DFT results

According to HSE06 hybrid DFT, GaAsO4 in C2221 has a calculated band gap of 5.44 eV.

According to r2SCAN meta-GGA, La3BS6 in Cmc21 has a calculated band gap of 2.20 eV.